DFT results

MACE-MPA-0 (machine-learned potential) run on FePdCu₂ intermetallic [P4mm, no. 99], under uniaxial strain of -2% in the [100] direction finished: lowest ω_opt(Γ) (< 0 if imaginary) = 105.2 cm⁻¹
OFR2 run on Ga₂CaSiPN₃ [Cm, no. 8] (remark: doubtful) finished: reciprocal of the direction-averaged inverse hole effective mass = 0.772 m_e
HSE06 run on barium gold oxide (BaAu₂O₂) [I4₁/amd, no. 141] finished: cell volume per atom = 19.4 A^3/atom
PBEsol run on ordered GeS₀.₅Te₀.₅ [Cm, no. 8], -1% (001) biaxial strain (remark: without LO-TO splitting) finished: highest Γ-point phonon frequency = 206 cm⁻¹
PBEsol run on Ca3Se2Te [P-3m1], at 2 GPa finished: cell volume per atom = 26.2 A^3/atom
PBEsol run on magnesium zirconium nitride (Mg₂ZrN₂) [P3̄m1, no. 164], under uniaxial strain of -3% in the [0001] direction finished: density of states within about 0.2 eV of the Fermi energy = 0.248 states/eV per atom, energy difference ΔE with respect to the unstrained lattice = 8.227 meV/atom, uniaxial stress (+ tensile, − compressive) = -6.612 GPa
PET-OMAD-S (machine-learned potential) run on MoZn₂Al intermetallic [P4/mmm, no. 123] finished: single-crystal elastic constant C44 = 103.3 GPa, Poisson's ratio νH in the Hill approximation = 0.294, vL (polycrystal) = 5.565 km/s, polycrystalline shear wave velocity = 3.007 km/s, Debye temperature (elastic) = 414.2 K
PBEsol run on MgCdHgZnTe4 [Pm] finished: bulk modulus = 42 GPa
r2SCANh run on B₃As₂Sb [Imm2, no. 44], +2.4% (010) biaxial strain finished: theoretical minimum direct band gap = 2.039 eV
HSE06 run on HfTaCu intermetallic [I4mm, no. 107] finished: density of states within about 0.2 eV of the Fermi energy = 0.741 states/eV per atom, average Fermi velocity = 4.290 10⁵ m/s
DD-r2SCANH run on magnesium sulfide (MgS) [R3m, no. 160] finished: theoretical bandgap = 5.66 eV
MACE-MPA-0 (machine-learned potential) run on Nb₃W₂Mo₄ intermetallic [P3̄m1, no. 164] finished: VRH shear modulus G = 109.0 GPa, polycrystalline Young's modulus (Hill) = 292.2 GPa, single-crystal elastic constant C11 = 446.4 GPa, single-crystal elastic constant C12 = 223.5 GPa, single-crystal elastic constant C13 = 252.2 GPa, single-crystal elastic constant C33 = 400.4 GPa
PBEsol run on Cd₂PbSTe₂ [P3m1, no. 156] finished: lowest ω_opt(Γ) (< 0 if imaginary) = 28.77 cm⁻¹
r²SCAN run on SrHfO3 [C2/m] (remark: doubtful: two programs disagree under PBEsol) finished: a = 11.61 Å
r2SCAN+D3(BJ) run on vulcanite CuTe [Pmmn, no. 59], +1.5% (001) biaxial strain finished: distance from tellurium to the furthest atom in its first coordination sphere = 2.680 Å, strain along the (001) plane normal = -1.485 %
PBEsol run on SrPd2In [R-3m] finished: density of states within about 0.2 eV of the Fermi energy = 0.491 states/eV per atom, average Fermi velocity = 6.791 10⁵ m/s, VRH shear modulus G = 26.33 GPa, polycrystalline Young's modulus (Hill) = 67.98 GPa, single-crystal elastic constant C11 = 133.2 GPa, single-crystal elastic constant C12 = 62.59 GPa